BEEF-vdW predicts that Mn<sub>3</sub>SiC (No. 140) (remark: doubtful) has a magnetic moment per atom of 0.18 Bohr magnetons per atom.

r2SCAN gives Mn<sub>2</sub>Fe<sub>2</sub>Co<sub>3</sub> (001) (No. 139) (9.9 Å thick layer) a magnetic moment per atom of 2.75 Bohr magnetons per atom.

HSE06 gives CoNiCu<sub>4</sub> (11-20) (No. 156) (5.0 Å thick layer) a magnetic moment per atom of 0.50 Bohr magnetons per atom.

PBEsol predicts that Mn<sub>3</sub>Sn (10-10) (No. 194) (9.3 Å thick layer) (remark: doubtful) has a magnetic moment per atom of 0.79 Bohr magnetons per atom.

HSE06 predicts that Ca<sub>4</sub>Fe<sub>4</sub>P<sub>4</sub>C<sub>3</sub>N (No. 107) has a magnetic moment per atom of 0.37 Bohr magnetons per atom.

MS1 predicts that FeCoAl<sub>2</sub> (110) (No. 225) (10.0 Å thick layer) (remark: doubtful) has a magnetic moment per atom of 0.42 Bohr magnetons per atom.

r2SCAN predicts that RhNiCu<sub>2</sub> (100) (No. 119) (3.6 Å thick layer) has a magnetic moment per atom of 0.37 Bohr magnetons per atom.

HSE06 predicts that a slab model of the (010) surface of Ag<sub>2</sub>Cu<sub>2</sub>TeO<sub>6</sub> (ca. 9 Å thick, in the ordered crystal's own setting, outermost Cu sites occupied by Co) has a magnetic moment per atom of 0.36 Bohr magnetons per atom.

AM05 gives the (11-20) surface of BaOsF6 (R-3) (3.7 Å film) a magnetic moment per atom of 0.25 Bohr magnetons per atom.

AM05 predicts that Mn<sub>3</sub>Au<sub>4</sub> (No. 139) (remark: not the ground state) has a magnetic moment per atom of 1.61 Bohr magnetons per atom.

HSE06 predicts that a two-dimensional crystal of Mg<sub>2</sub>MnCl<sub>6</sub> (No. 12) (2 monolayers) has a magnetic moment per atom of 0.56 Bohr magnetons per atom.

PBEsol gives Fe<sub>3</sub>Al<sub>2</sub>Si (No. 194) a magnetic moment per atom of 0.70 Bohr magnetons per atom.

r2SCAN gives the (101) surface of Ruddlesden-Popper Sr3Fe2O6 (I4/mmm) (3.7 Å film) (remark: not the ground state) a magnetic moment per atom of 0.91 Bohr magnetons per atom.

LDA+SOC predicts that Mn<sub>3</sub>FeNi<sub>2</sub> (110) (No. 123) (4.0 Å thick layer) has a magnetic moment per atom of 2.47 Bohr magnetons per atom.

PBEsol predicts that Fe<sub>6</sub>Co (11-20) (No. 148) (15.7 Å thick layer) has a magnetic moment per atom of 2.31 Bohr magnetons per atom.

r2SCAN+rVV10 gives Pt<sub>2</sub>Co<sub>3</sub>Rh<sub>5</sub>Ni<sub>6</sub> (No. 42) a magnetic moment per atom of 1.01 Bohr magnetons per atom.

HSE06 gives RhCo2Al3 (P4/mmm) a magnetic moment per atom of 0.19 Bohr magnetons per atom.

r2SCAN predicts that Fe<sub>2</sub>Ir (001) (No. 63) (4.0 Å thick layer) (remark: not the ground state) has a magnetic moment per atom of 2.15 Bohr magnetons per atom.

PBEsol predicts that the (100) surface of YMnSiN (P4/nmm) (7.2 Å film) has a magnetic moment per atom of 0.46 Bohr magnetons per atom.

PBEsol predicts that orthorhombic perovskite SmRhO<sub>3</sub> (100) (11.4 Å thick layer) has a magnetic moment per atom of 1.00 Bohr magnetons per atom.

r2SCAN gives NaLiMnI<sub>2</sub>Br<sub>2</sub> (No. 5) a magnetic moment per atom of 0.71 Bohr magnetons per atom.

PBEsol+SOC predicts that Pu4Se3S (Pm-3m) has a magnetic moment per atom of 2.52 Bohr magnetons per atom.

LDA gives CrIr<sub>2</sub>Rh (010) (No. 40) (9.3 Å thick layer) a magnetic moment per atom of 0.25 Bohr magnetons per atom.

PBEsol gives FeBi<sub>2</sub>HfO<sub>6</sub> (010) (No. 14) (6.0 Å thick layer) a magnetic moment per atom of 0.40 Bohr magnetons per atom.